Simulation summary

Q: What does TASK on r2SCAN geometries give for α-phase Ga$_{2}$O$_{3}$ (R-3c) where Ti occupies 1.56% of the Ga sites, dopant density 6.5 × 10²⁰ cm⁻³ (periodic array of neutral dopants, at the undoped r2SCAN lattice, site symmetry 1, no spin-orbit coupling) (remark: not checked against measurements; another form is close in energy, and other methods may prefer it)?
A: The band-center energy of the second-lowest Ti d level in the majority-spin conduction band, referenced to the VBM is 7.09 eV, the bottom of the second-lowest Ti d level in the conduction band in the majority-spin channel, referenced to the valence band maximum is 7.06 eV, the upper edge of the second-lowest majority-spin titanium d level in the conduction band above the valence-band maximum is 7.12 eV, the fractional occupancy of the second-lowest Ti d-derived level in the conduction band, majority spin is 0.0 % and the second-lowest majority-spin Ti d conduction-band level weight on Ti is 62 %.